- lone Mo adatom on the Mn-alloyed Cu(100) surface, with Mn in 25% of top-layer sites: transition-state theory on RPBE (remark: not checked against measurements; functionals disagree on its spin; the added element's arrangement is assumed; the prefactor is assumed, and may be tenfold off) rate constant k_ex(25 °C) per path for exchange with a surface atom 22 s⁻¹, rate constant k_ex(100 °C) per path for exchange with a surface atom 5600 s⁻¹, rate constant k_ex(250 °C) per path for exchange with a surface atom 3.3e+06 s⁻¹, rate constant k_ex(400 °C) per path for exchange with a surface atom 1.2e+08 s⁻¹
- a single Cu adatom on two layers of pseudomorphic Pd on Mo(110): transition-state theory on r2SCAN+rVV10 (remark: not checked against measurements; the adatom is partly embedded, or the surface buckles under it; probably depends on the cell's size; the added element's arrangement is assumed; the prefactor is assumed, and may be tenfold off) rate constant k_ex(25 °C) per path for exchange with a surface atom 0.062 s⁻¹, rate constant k_ex(100 °C) per path for exchange with a surface atom 36 s⁻¹, rate constant k_ex(250 °C) per path for exchange with a surface atom 52000 s⁻¹, rate constant k_ex(400 °C) per path for exchange with a surface atom 2.9e+06 s⁻¹